Calculated properties

Compound  Symmetry  Case  Method  Remark  Result
ZnCu2CdO4  P-42m  -  r2SCAN  doubtful: the cell and its end members may not have kept one structure  ΔE_mix vs. P-43m Cd3ZnO4 and P-43m Cu3ZnO4 -43.25 meV per atom
MgNa2SnTe4  I-4  on the lattice of MgAg2SnTe4  HSE06  -  calculated minimum direct band gap 2.527 eV
B4P3Sb  Amm2  [001] axis strained uniaxially by +0.75%  HSEsol  -  calculated minimum direct band gap 1.203 eV
WTaGeSi3  P4mm  -  r2SCAN  without LO-TO splitting  maximum zone-center phonon frequency (no LO-TO splitting) 388 cm^-1
CdNaCs2F6  Fm-3m  (001) in-plane biaxial strain of +2.4%  r2SCAN  -  near-Fermi-level density of states (DOS, window half-width ≈ 0.2 eV) 0.874 states/eV per atom; total energy per atom referenced to zero strain 4.231 meV per atom; average in-plane normal stress (+ tensile, − compressive) 1.519 GPa
ordered Na1.25Li0.75S  Pm  -  PBEsol+D3(BJ)  doubtful: it includes the strain energy of another functional's geometry  heat of formation -1.3 eV per atom
YZn2  Fd-3m  -  HISS+SOC  -  near-Fermi-level density of states (DOS, window half-width ≈ 0.2 eV) 0.386 states/eV per atom
ZrHfCa2O6  C2/m  -  HSE06  -  mean separation ⟨d⟩ between zirconium and its 6 closest neighbors 2.103 Å; mean separation ⟨d⟩ between hafnium and its 6 closest neighbors 2.097 Å